Calculated properties

Q: What does HSE06 hybrid DFT give for a Cl-on-S substitution (next to 3 Zr) in VZrS4 in P-6m2, hexagonal (biaxial ε_∥ = +1% on (0001), doping level 1/16)?
A: The total spin moment per cell is 3.366 μ_B and the largest single-site spin moment (m_max) is 1.160 μ_B.